Computed values

Q: What does DFT-PBE give for SnGeSe2 in Pmn21 (Pm order with 100% unlike pairs)?
A: The calculated VBM–CBM gap is 0.42 eV.

Task: estimate the HSEsol result for ZnSnO2 in No. 99 (at 3 GPa).
Answer: calculated VBM–CBM gap 1.64 eV

Q: What does TPSS give for AgSbO2 in No. 12?
A: The calculated VBM–CBM gap is 1.74 eV.

Q: What does DFT-PBEsol give for tetragonal barium titanium oxide in No. 99 (+0.5% biaxial strain in the (001) plane)?
A: The calculated VBM–CBM gap is 1.75 eV.
In experiments on unstrained BaTiO3 (tetragonal, P4mm), the band gap is 3.2 eV.

Q: What does DFT-r2SCAN give for Al4GaP5 in No. 44 (+1% uniaxial strain along [010])?
A: The calculated VBM–CBM gap is 1.85 eV.

Task: estimate the PBEsol+D3+SOC result for CuBa2Se3 in No. 174.
Answer: calculated VBM–CBM gap 0.00 eV

Task: estimate the DFT-PBEsol result for a 2D sheet of PtHfS4 (+0.5% biaxial strain in its plane).
Answer: calculated VBM–CBM gap 0.86 eV

Task: estimate the DFT-HSE06 result for In2NP in No. 115.
Answer: calculated VBM–CBM gap 0.18 eV

Q: What does revPBE give for titanium monosilicide (TiSi) in No. 65 (+1% uniaxial strain along [001])?
A: The calculated VBM–CBM gap is 0.00 eV.
When unstrained TiSi (Pnma) is measured, the band gap is 0 eV (metallic, no gap).

Task: estimate the DFT-PBEsol result for t-hafnium dioxide (-3.6% biaxial strain in the (100) plane, other dimensions held).
Answer: calculated VBM–CBM gap 4.42 eV
In the lab, unstrained HfO2 (amorphous) shows a band gap of 5.7 eV (electron energy loss spectroscopy).

Task: estimate the HSE06+D3(BJ) result for defect chalcopyrite zinc indium selenide (-1% biaxial strain in the (001) plane).
Answer: calculated VBM–CBM gap 1.89 eV
When unstrained ZnIn2Se4 (defect chalcopyrite, I-4) is measured, the band gap is 1.82 eV (photoelectric).

Task: estimate the DFT-PBEsol result for a 2D sheet of Zn2SSe.
Answer: calculated VBM–CBM gap 0.00 eV